Simulation summary

- hydroxylated α-Al2O3(1-102), with 4.1 terminal OH and 4.1 bridging OH per nm², Cl atom (bonded to Al of the surface; accepting an H bond from O) of reacted HCl (split into Cl (on Al) and H (on O)), coverage 0.82 per nm²: r2SCAN ΔSCF on r2SCAN+rVV10 geometries (remark: its lab check passed, but had no case like this; other products may be lower) Cl 2p3/2 BE (vs. E_vac of the adsorbate-free surface, one-point calibration to experiment) 203.46 eV
- substitutional N on an O site near the amorphous Al2O3/amorphous InGaZnO4 interface, distance to interface 2 = 5.2 Å, in a-Al2O3, Al coordination number 3: r2SCAN (remark: one site in one model; a nearby site is lower; a lower state of another sort isn't counted; includes a wider rearrangement of the stack; not converged with the cell's size; an unsure charge correction; the same calculation in HSE06 missed its lab check) effective correlation energy U_eff at charge state +4 1.64 eV, effective correlation energy U_eff at charge state +3 -1.19 eV
- bare monoclinic ZrO2(001), etch step CF4(g) → CF3 (on 1 O and 1 Zr) + F (on 2 Zr) (CF4 breaking its C-F bond), 1.07 nm² cell: r2SCAN+rVV10 (remark: the surface is metastable, as it has a lower form) fluorine–carbon separation in the transition state for the bond that breaks 1.96 Å, transition-state imaginary frequency ν‡ (lower limit) 327 1/cm
- VN (vanadium nitride) [P-6m2, no. 187], vacancy-mediated migration of Ag, on the V sublattice, in a pair with one V vacancy: optB86b-vdW on r2SCAN geometries (remark: the same calculation in r2SCAN missed its lab check; a structure wasn't relaxed in its final electronic state) E_a for diffusion at constant c_v 2.34 eV
- amorphous In-Ga-Zn oxide (In:Ga:Zn = 5:1:6), In atom (bonded to 6 O; 3.63 Å from the defect) at an O vacancy holding two H (charge 0; as two H on metals; the missing O was bonded to 1 In and 2 Zn; nearest metals Zn at 1.9 Å, In at 2.1 Å, Zn at 2.1 Å, Zn at 2.8 Å and Zn at 3.0 Å): HSE06 on r2SCAN geometries (remark: such values missed their lab check, which had only other elements; a learned potential made the glass; includes a lasting rearrangement of the glass) indium-115 quadrupolar coupling C_Q -107 MHz
- the reaction MoO2I2* → MoOI2* + O* on Mo(110) precovered with 10.7 NH per nm², 1.12 nm² cell: harmonic transition-state theory on r2SCAN+rVV10//rev-vdW-DF2 (remark: the same calculation in rev-vdW-DF2 missed its lab check on clean surfaces' barriers; the layer rearranges into a higher form than its reference, and a lower one may exist; the saddle has no imaginary mode on a rigid slab; may be too fast, as any rise to the separated fragments isn't counted) decadic logarithm of the forward rate coefficient in s⁻¹ at 200 °C 8.5, decadic logarithm of the forward rate coefficient in s⁻¹ at 300 °C 9.1, decadic logarithm of the forward rate coefficient in s⁻¹ at 400 °C 9.6
- amorphous GeSe2, one HCl molecule, at one cell's lowest site, centred 1.82 Å from the nearest atom of the undisturbed glass, closest contact H to Se 2.30 Å: r2SCAN+rVV10 (remark: not checked against measurements; a learned potential made the glass; counted from a lower form of the glass) dissolution energy (referenced to the free gas, negative if favorable) -0.42 eV, zero-point energy correction to the solution energy 0.04 eV
- intermediate species in the vapor-phase ligand exchange of MoHCl4 with BH3 producing MoH2Cl3 and BH2Cl, doublet, with both the old and the new bonds, off the path: ωB97M-V//ωB97X-D3(BJ) (ωB97X-V for some structures) (remark: not checked against measurements) ΔH_298 with respect to the isolated reactants -86.4 kJ mol⁻¹